Calculations on Sr3Mn2O7 (I4/mmm) with r2SCAN yield a largest atomic moment of 2.41 μB, a magnetisation of 0.00 T and a lead of parallel spins over the best other order of -80 meV per magnetic atom.
With r²SCAN+rVV10, we obtain for Tl4PbTe3 (I4/mcm) a bulk modulus of 33 GPa.
Calculations on Hf3Al (P6_3/mmc) with r2SCAN yield a calculated band gap of 0.00 eV.
With r2SCAN, we obtain for Sc4N2S3 (C2/m) a net magnetic moment of 0.00 μB per atom.
Calculations on Co10GaB3(111) surface (Fm-3m) with the study of adsorption in BEEF-vdW (on RPBE's structures) yield a spread of the adsorption energy of O over BEEF-vdW's ensemble of 0.22 eV.
Calculations on skutterudite rhodium triarsenide with r²SCAN+rVV10 yield a density of 7.16 g/cm³, an energy above competing phases of -61 meV/atom, a cohesive energy of 4.25 eV/atom and a states at Fermi level of 0.01 per eV per atom. Experiment gives it a density of 7.21 g/cm³ (skutterudite, 298 K, X-ray density).
Calculations on V2Pt3(001) surface (I4/mmm) with RPBE yield an adsorption energy of H by RPBE of 0.07 eV, an adsorption energy of S by RPBE of -0.887 eV and an adsorption energy of H less that of S by RPBE of 0.96 eV.
With r2SCAN, we obtain for LaZn4Ga3(102) surface (P4/mmm) an adsorption energy of whole NH3 in r2SCAN of -0.88 eV.
With r²SCAN+rVV10, we obtain for Ni3TeSe (R3) a net magnetic moment of 0.00 μB per atom.
Calculations on Ta4Ir (I4/m) with r2SCAN yield a volume of 17.1 Å³ per atom.
With r2SCAN, we obtain for Sc6Zr2O (C2/m) a largest atomic moment of 0.16 μB, a magnetisation of 0.00 T, a size of the spin polarisation at Fermi level of 0.00 % and a lead of parallel spins over the best other order of -6 meV per magnetic atom.
Calculations on Cu2MgSiS4 (Pmn21) with r2SCAN yield a density of 3.43 g/cm³, an energy above competing phases of 2 meV/atom and a cohesive energy of 4.09 eV/atom. In experiments on it, the density is 3.392 g/cm³ (orthorhombic, from X-ray cell).
With the study of adsorption in BEEF-vdW (on RPBE's structures), we obtain for Fe3Al2(101) surface (Fdd2) a spread of the adsorption energy of N over BEEF-vdW's ensemble of 0.33 eV.
With r²SCAN+rVV10, we obtain for Na15Ba12AgAs16 (Cm) a formation energy of -0.97 eV per atom.
With HSE06, we obtain for SmMoO4Cl (C2/m) a volume of 18.2 Å³ per atom.
Calculations on HfCuSiAs(111) surface (P4/nmm) with r2SCAN yield a work function of 4.37 eV.